surface reaction MoOCl3(a) → MoCl3(a) + O(a) on the Si termination of hexagonal MoSi2(10-11) by rev-vdW-DF2 (remark: this method puts whole depositions too far uphill; the surface itself rearranges) → ΔE_rxn (species adsorbed separately) -0.17 eV
gaseous RuF(OH)⁺, quartet, cation of: fluoro(hydroxo)ruthenium by ωB97X-D3(BJ) (remark: a ground state's spin is unsure) → energy of zero-point vibrations 0.394 eV
free pair of neutral chlorine and tungsten atoms, lowest-lying electronic state obtained by scalar-relativistic r2SCAN → HOMO eigenvalue at an interatomic distance of 1.3 Å -3.57 eV, HOMO eigenvalue at an interatomic distance of 1.4 Å -3.28 eV, HOMO eigenvalue at an interatomic distance of 1.5 Å -3.83 eV, HOMO eigenvalue at an interatomic distance of 1.6 Å -4.00 eV, HOMO eigenvalue at an interatomic distance of 1.8 Å -4.02 eV, HOMO eigenvalue at an interatomic distance of 2 Å -4.41 eV
an extra Cu atom in amorphous Y2O3, charge 0, mean over cells' lowest sites by r2SCAN (remark: this method missed its lab check; a learned potential made the glass; charge or spin leaves the guest in some cells) → separation of the copper atom from its closest neighbor 1.88 Å